r²SCAN run on polar orthorhombic HfO2 (Pca21), complex of a N substitutional on O and a H interstitial defect (N_O–H_i), charge +2, at a 3-fold site of O, C1 symmetry, local vibrational mode: the 2nd highest of 4, a bend or wag of H across its bond to N finished: mode kinetic energy fraction on the defect H = 0.91, mode kinetic energy fraction on the defect N = 0.04, modal KE fraction (O neighbour, 1.50 Å from defect N) = 0.04